First-principles data

Calculations on WMoS4 (space group P-6m2) with r2SCAN yield an ordinary index of refraction n$_o$ (E ⊥ c) of 3.731 and a refractive index for polarisation parallel to the c-axis of 2.367.
With r2SCAN, we obtain for BiGaTeO6 (space group P312) an ordinary index of refraction n$_o$ (E ⊥ c) of 2.154 and a refractive index for polarisation parallel to the c-axis of 2.168.
With r2SCAN, we obtain for monoclinic In$_2$Se$_2$Te$_2$Zn (space group C2) a n$_b$ of 2.758, a refractive index with the optical electric field at polar angle 1° from the z-axis and azimuthal angle 180° from the x-axis of 2.765 and a refractive index with the optical electric field at polar angle 89° from the z-axis and azimuthal angle 0° from the x-axis of 2.904.
With r2SCAN, we obtain for orthorhombic HfLaNO$_2$ (space group I2$_1$2$_1$2$_1$) a refractive index for light polarized along the a axis of 2.487, a n$_b$ of 2.398 and a refractive index for polarisation parallel to the c-axis of 2.345.
Calculations on orthorhombic O$_{23}$Rb$_6$Si$_{10}$ (space group Amm2) with r2SCAN yield a refractive index for light polarized along the a axis of 1.537, a n$_b$ of 1.543 and a refractive index for polarisation parallel to the c-axis of 1.541.
Calculations on orthorhombic P$_2$S$_6$Ti (space group Fdd2) with r2SCAN yield a refractive index for light polarized along the a axis of 2.063, a n$_b$ of 2.305 and a refractive index for polarisation parallel to the c-axis of 2.652.
With r2SCAN, we obtain for YBiSe3 (space group R3m) an ordinary index of refraction n$_o$ (E ⊥ c) of 3.271 and a refractive index for polarisation parallel to the c-axis of 2.707.
With r2SCAN, we obtain for BaSiB2Se6 (space group P1) a refractive index with the optical electric field at polar angle 68° from the z-axis and azimuthal angle 162° from the x-axis of 2.480, a refractive index with the optical electric field at polar angle 71° from the z-axis and azimuthal angle −100° from the x-axis of 2.499 and a refractive index with the optical electric field at polar angle 29° from the z-axis and azimuthal angle 27° from the x-axis of 2.577.